Mo_3 on clean β-Si3N4(0001), lowest-energy structure found, unreacted with the surface | DFT (PBEsol) (remark: the same calculation in r2SCAN+rVV10 missed its lab check; an atom lies within the surface; the surface is metastable, as it has a lower form) | reaction energy for cluster(N) → cluster(N−1) + isolated adatom, all adsorbed -0.43 eV
amorphous InGaZnO4, O atom (bonded to 1 Ga and 2 Zn; 3.82 Å from the defect) at interstitial H (charge +1; as a hydroxyl; nearest metals Ga at 2.3 Å, In at 2.7 Å, In at 2.8 Å, Ga at 2.8 Å and In at 3.0 Å) | HSE06 on r²SCAN geometries (remark: such values missed their lab check; a learned potential made the glass) | nuclear quadrupole coupling constant C_Q of ¹⁷O 4.94 MHz
bimolecular surface reaction of Zn(C2H5)2F and RuOF3 adsorbates to RuO(C2H5)F3 and Zn(C2H5)F adsorbates on the (0001) face of ruthenium | rev-vdW-DF2 (remark: this method missed its lab check; further bonds break past the saddle) | activation energy E_a (reference: reactants adsorbed separately) 0.67 eV
(0001) surface of fluorinated α-Al2O3, 15.3 F atoms/nm², ligand transfer F* + Ga(CH3)3 → CH3* + GaF(CH3)2, which hands CH3 to a top Al atom (originally bonded to 3 O and 3 F), in-plane supercell area: 1.37 nm2 | HSE06-D3(BJ)//r²SCAN+rVV10 (remark: not checked against measurements) | adsorption energy E_ads prior to reaction, with negative values for exothermic adsorption -0.49 eV
CH2C adsorbed on the Hf/N-terminated HfN(100) surface | rev-vdW-DF2 (remark: the program warned about an electronic state) | total net Bader charge summed over the adsorbate atoms -1.03 e | change in work function due to adsorption of one adsorbate per 1.03 nm² 0.25 eV | highest-frequency harmonic mode of the adsorbate 2979 cm-1
lone Mo atom adsorbed on Cu(100) with both in-plane lattice constants expanded by 1.5% | transition-state theory on PBEsol with r²SCAN+rVV10's prefactor (remark: not checked against measurements) | adatom hop rate per path along the easy diffusion direction at 25 °C 120 s⁻¹ | adatom hop rate per path along the easy diffusion direction at 100 °C 14000 s⁻¹ | adatom hop rate per path along the easy diffusion direction at 250 °C 3.4e+06 s⁻¹ | adatom hop rate per path along the easy diffusion direction at 400 °C 7e+07 s⁻¹
Pt2B [P63/mmc], r2SCAN structure | HSE06 + Boltzmann transport with a constant mean free path (remark: the same calculation in r2SCAN missed its lab check; the lattice has imaginary phonons at 295 K in one or more functionals) | weak-field ordinary Hall coefficient at 295 K with the magnetic field along the a axis 1.14 ×10⁻¹⁰ m³/C | low-field ordinary R_H (295 K, H ∥ c) 1.11 ×10⁻¹⁰ m³/C | ordinary Hall coefficient R_0 in the weak-field limit at 295 K, averaged over directions (negative for electron-like carriers) 1.13 ×10⁻¹⁰ m³/C
a-HfO2 between two Ti3AlC(001) contacts, Al atom (bonded to 8 Ti at 2.65 to 2.92 Å and 1 Hf at 3.13 Å; in the electrode's outer plane) in a stack | PBEsol ΔSCF on r²SCAN geometries (remark: atoms' shifts narrowly missed their lab check; one small model of the interface; the stack's own moments are left out; the frozen core made Al's shifts 12% off in test molecules) | E_B(Al 2p) − mean E_B(Al 2p, electrode interior) -0.31 eV | ΔE_B(Al 2p, initial state) relative to the electrode interior mean -0.18 eV | core-hole screening contribution to the Al 2p binding energy shift from the average line position inside the electrode -0.13 eV
pristine Pt(111), reaction Ru(PhEt)(Et-chd) → C16H21Ru* + H* (by C-H scission; Ru(PhEt)(Et-chd) = (1-ethyl-1,4-cyclohexadiene)(ethylbenzene)ruthenium), 1.07 nm² periodic slab, gas held at 10 Pa | transition-state theory on optB88-vdW//r²SCAN+rVV10 (remark: r2SCAN+rVV10 missed its lab check on sticking probabilities; crowded by its periodic images; its electronic state is in doubt; the adsorbed molecule has a nearly broken bond; with estimated vibrations) | log k (base 10, k in s⁻¹) for the surface reaction from the adsorbed state at 250 °C 3.6
nitrogen substituting for oxygen in amorphous indium zinc oxide with In:Zn = 1:2, site: O, original first shell: 3 Zn at 1.92/1.99/2.08 Å + 1 In at 2.10 Å | DD-PBE0 (remark: a learned potential made the glass; not checked against measurements, and a related check on crystals missed; a single hole may be bound too weakly; one site in one model) | correlation energy U -1.14 eV
bulk monoclinic (P21/c) ZrO2 | r²SCAN+rVV10 (remark: not checked against measurements) | volume per cation 35.06 Å³
β-ZrF4(100) with one extra ZrF4 unit, ligand transfer F* + SiHCl(CH3)2 → Cl* + SiHF(CH3)2, which hands Cl to the added Zr atom (originally bonded to 6 F), in-plane supercell area: 1.54 nm2 | RPBE//r²SCAN+rVV10 (remark: r2SCAN+rVV10 missed its lab check on barriers; a lower path may exist) | activation barrier relative to the adsorbed state 0.76 eV | energy of the transition state relative to the isolated reactants 0.83 eV | backward barrier from the adsorbed product state 0.90 eV | highest overall barrier between any state and a later state, with the desorption step counted 0.83 eV
the gas-phase dissociative ionization e⁻ + WCp2H → WCp2 + H⁺ + 2 e⁻ | ωB97M-V//ωB97X-D3(BJ) (remark: not checked against measurements) | thermochemical onset at 0 K 16.44 eV
zirconium(III) nitride [Fm-3m, cubic], Ru diffusing by the vacancy mechanism, substitutional on the Zr site, paired with a Zr vacancy, chemical potentials limited by the elemental phases or spontaneous vacancy formation, competing compounds neglected | r2SCAN meta-GGA (remark: this method missed its lab check; a lower path may be missing; diffusion in real samples may be far faster) | activation energy for diffusion including vacancy formation in the zirconium-rich limit 4.75 eV | activation energy for diffusion including vacancy formation in the nitrogen-rich limit 2.53 eV
hydroxylated wurtzite ZnO(0001), with 5.6 bridging OH per nm², after replacing 5.5 OH per nm² by Cl, removal of one surface atom as ZnCl2(g), 1.08 nm² cell | RPBE//r²SCAN+rVV10 (remark: not checked against measurements; an upper bound; the polar slab has an unscreened field) | E_removal (easiest site found, any ligands from the surface) 2.02 eV
Au_S in free-standing monolayer 1T-SnS2 | HSE06 hybrid DFT (remark: such values missed their lab check) | transition level ε(+/0) measured from the VBM 1.99 eV | donor ionization energy (+/0) 0.54 eV | CTL (+1/0) w.r.t. vacuum -5.45 eV
MgO [Fm-3m], interstitial H, in the lowest form on its migration path | r2SCAN meta-GGA (remark: not checked against measurements) | relaxation volume (charge state -1, electron reservoir at the VBM) 11.1 Å^3 | relaxation volume in charge state -1 with the Fermi level at the conduction band minimum 1.3 Å^3
dissociation of adsorbed SiH4 into SiH3* and H* on Si-terminated Mo3Si(110) | r²SCAN+rVV10//rev-vdW-DF2 (remark: the same calculation in rev-vdW-DF2 missed its lab check) | E_TS − E_IS, with the adsorbed reactant as initial state 0.23 eV | transition-state energy relative to the gas-phase reactant -1.29 eV
hafnium(IV) oxide, struck O lattice atom, monoclinic baddeleyite structure, axes a < b < c, β = 99°, bonded to 4 Hf, 192-atom cell at 0 K, kicked along [-1 0.34 0.28], 20° from pointing at a bonded neighbour, on a line that passes 0.7 Å from the Hf atom 2.0 Å ahead | r²SCAN molecular dynamics (remark: the pseudopotentials are a few % off in the closest collision) | maximum kinetic energy of any atom other than the PKA at a recoil energy of 27.1 eV 3.9 eV | maximum kinetic energy of any atom other than the PKA at a recoil energy of 29.7 eV 4.3 eV
fcc lanthanum metal, after r2SCAN structural relaxation | DFT (PBEsol) (remark: the structure isn't fully relaxed; the lattice has imaginary phonons at 295 K in one or more functionals) | v_F (Fermi-surface average) 4.48 ×10⁵ m/s
clean GaAs(001)-β2(2×4), reaction Ga(CH3)3(g) → Ga(CH3)2* + CH3* (dissociative adsorption) at the two atoms of one dimer (bare As and bare As), the dimer is a top one, 2.55 nm² cell | RPBE//r²SCAN+rVV10 (remark: not checked against measurements) | E_ads of the unreacted molecule (negative = bound) 0.20 eV | reaction energy relative to the separated reactants -0.17 eV
threefold-coordinated N with a dangling bond (bonded to three Ga) near Si3N4/GaN interfaces on polar GaN faces, 0.8 Å into the GaN from interface 2, the N face, (000-1), of GaN against Si3N4, total charge 0, reaction: N• + H2 → N-H + H | HSE06 hybrid DFT (remark: one path at one site in one model; the released atom ends up bonded, not free; the reactants have a lower arrangement; not checked against measurements) | energy of the initial state with respect to the neutral dangling bond plus free H2 0.36 eV
interstitial H in amorphous In-Ga-Zn oxide (In:Ga:Zn = 1:2:1), charge +1, as a hydroxyl whose O is bonded to Ga at 1.89 Å, Ga at 2.05 Å, with the next O 1.65 Å from H | r2SCAN meta-GGA (remark: a learned potential made the glass; this method's wavenumbers just missed their lab check) | harmonic O–H stretch wavenumber 3004 cm-1 | length of the O–H bond 1.001 Å | net atomic charge of H from Bader analysis 0.62 e
Si in place of Hf at the 180° domain wall on (010) in polar orthorhombic (Pca21) HfO2, with the tetragonal pattern reversed and the polar layers in register, which is locally Pbca, charge 0, defect at (0, 0, 0) of the non-polar parent's cell, one defect per 53 Å² of wall, wall moving with oxygen staying in its cation tetrahedron | PBEsol on r²SCAN+rVV10 geometries (remark: not checked against measurements) | ΔE‡ of the domain-wall step through the defect, easier direction 1.260 eV | domain-wall step barrier through the defect, harder direction 1.640 eV | largest overall uphill energy for the domain wall to get past the defect, easier of the two directions 1.946 eV | E_a for domain-wall motion past the defect (overall, hard direction) 1.947 eV | total barrier to moving the same area of domain wall with no defect present 1.937 eV